| compound | space group | functional | result |
|---|---|---|---|
| Ag4In7Zn | P-3m1 | r2SCAN | formation energy 0.02 eV/atom |
| Br8CdK3Na3 | R-3m | r2SCAN+rVV10 | formation energy -1.71 eV/atom |
| Au4HgP10 | R3m | r2SCAN | volume 19.4 Å³/atom |
| ordered Cu3Ga0.5Al1.5 | P2_1/m | r2SCAN | nearest neighbours (Cu–Al) 2.50 Å; nearest neighbours (Cu–Cu) 2.57 Å; nearest neighbours (Cu–Ga) 2.57 Å |